Computed values

| Compound | Case | Theory | Remark | Result |
|---|---|---|---|---|
| orthorhombic Pd₂B (110) deposited on tetragonal BaSe₃ (100) | - | r²SCAN+rVV10 with HSE06 band edges | this method failed a lab check: a barrier's change between two metals on one substrate | Schottky barrier to the conduction band 0.70 eV; Schottky barrier to the valence band 1.16 eV |
| Si→C substitution at the Sc₃Si₅(112̄0)/Si(001) junction interface | 1.12·10¹⁴ at./cm² | r2SCAN | another sort of site lies lower; an idealized interface; this method failed its lab check | n-type Schottky barrier height 0.13 eV; φB,p 0.64 eV |
| amorphous Nd0.7Dy0.3O1.5 on InAs | - | r²SCAN with hybrid band edges | a learned potential made the glass; this method failed its lab check; 4f levels left out | CBO (insulator minus the semiconductor) 3.007 eV; VBO (barrier for holes from the semiconductor into the insulator) 1.781 eV |
| AlAs (001) contacted by MgCu₂ | - | r²SCAN with HSE06 band edges | this method failed its lab check | Schottky barrier to the conduction band 0.67 eV; Schottky barrier to the valence band 1.33 eV |
| LaSe on ZnO(000-1) | - | r²SCAN with HSE06 band edges | this method failed its lab check | Schottky barrier to the conduction band 1.07 eV; Schottky barrier to the valence band 1.43 eV |
| single-layer GeS/Ti (0001) | - | r²SCAN+rVV10 with HSE06 band edges | the sheet didn't stay whole; this method failed a lab check: a barrier's change between two contacts, against spectra | Schottky barrier to the conduction band 1.391 eV; Schottky barrier to the valence band 1.009 eV |
| body-centered cubic Nb (110) deposited on monoclinic ScTaO₄ (010) | - | r²SCAN+rVV10 with HSE06 band edges | this method failed a lab check: a barrier's change between two metals on one substrate | Schottky barrier to the conduction band 1.29 eV; Schottky barrier to the valence band 4.51 eV |
| a-Mg₀.₉Hf₀.₁O₁.₁/Ge heterojunction | - | r²SCAN with hybrid band edges | a learned potential made the glass; this method failed its lab check | CBO (insulator minus the semiconductor) 2.441 eV; VBO (barrier for holes from the semiconductor into the insulator) 2.795 eV |